First-principles data

crystal; functional; remark; E_ads(½ Br2) at the deepest site [eV]; deepest-site energy with respect to the adsorbed atom on the undefected layer [eV]
one Br atom on free-standing monolayer h-BN with a four-atom hole (one N and its three neighbours); RPBE-D3(0) on r2SCAN+rVV10 geometries; "barely checked against measurements; bonds of the sheet break open"; -0.53; -1.16